Calculated properties

| formula | case | functional | remark | Bader charge on Zr in the ground state [e] | Bader charge on core-ionised Zr, counting the hole's positive charge [e] |
|---|---|---|---|---|---|
| hydroxylated monoclinic ZrO2(001), with 7.5 bridging OH per nm² | surface Zr atom (bonded to 6 O, and to Cl of the adsorbate; 1.1 Å below the adsorbate-free surface's top heavy atom) beside the adsorbed product of the step O-H* + AlMe2Cl → O-AlMeCl* + CH4, coverage 0.93 per nm² | r²SCAN on r²SCAN+rVV10 geometries | the product may have lower forms | 2.64 | 2.69 |